First-principles data

r2SCAN+rVV10 run on actinium oxybromide (P4/nmm, no. 129) finished: compression modulus = 63 GPa
r2SCAN+rVV10 run on Bi4As3Te (Pm, no. 6), H_{i} (remark: in a cell of 16 atoms) finished: binding energy of an extra hydrogen atom to the host lattice = -0.70 eV, volume change on inserting one H atom = 9.5 Å³